Computed values

With DFT-HSE06, we obtain for CdZnAl₃InO₈ (space group Cm, monoclinic) an energy of formation of -2.21 eV per atom. Calculations on Sc₂GaAlN₄ (space group I-4, tetragonal) with PET-OMat-S (machine-learned potential) yield an energy of formation of -1.26 eV per atom. Calculations on Mg₂Sc₃TiC₂Sn₂ (space group Fmmm, orthorhombic) with DFT-HSE06 yield an energy of formation of -0.60 eV per atom. Calculations on Pd₅Sn (space group C2/m, monoclinic) with DFT-HSE06 yield an energy of formation of -0.51 eV per atom. Calculations on ZrV₃N₄ (space group I4/mmm, tetragonal) with SG4 (remark: doubtful: it includes the strain energy of another functional's geometry) yield an energy of formation of -1.20 eV per atom. Calculations on BaCaGeBi (space group Pmmm, orthorhombic) with PBEsol+D3(BJ) (remark: doubtful: it includes the strain energy of another functional's geometry) yield an energy of formation of -0.60 eV per atom. With DFT-HSE06, we obtain for PdInNiSn₂ (space group P3m1, trigonal) an energy of formation of -0.31 eV per atom. Calculations on CdP₂ (space group I4₁22, tetragonal) with DFT-PBEsol yield an energy of formation of -0.10 eV per atom. With DFT (LDA), we obtain for Mg2HgZn2Se5 (space group R3m) an energy of formation of -0.77 eV per atom. Calculations on Sr₂LuAgF₈ (space group I4/mmm, tetragonal) with DFT-PBEsol yield an energy of formation of -3.45 eV per atom. Calculations on Rh7In (space group Fm-3m) with r2SCAN+rVV10 yield an energy of formation of -0.10 eV per atom. With MACE-MPA-0 (machine-learned potential), we obtain for Li₅PS (space group P4/mmm, tetragonal) an energy of formation of -0.93 eV per atom. Calculations on RuCoNiAl₃ (space group P4mm, tetragonal) with MACE-MPA-0 (machine-learned potential) yield an energy of formation of -0.65 eV per atom. With DFT-HSE06, we obtain for MoZrTa₂Si₂ (space group Fmm2, orthorhombic) an energy of formation of -0.59 eV per atom. Calculations on K2SrSiO4 (space group I-42m) with SCAN yield an energy of formation of -2.58 eV per atom. Calculations on Ba₂La₄SO₇ (space group R3m, rhombohedral) with r2SCAN+D4 (remark: doubtful: it includes the strain energy of another functional's geometry) yield an energy of formation of -3.31 eV per atom.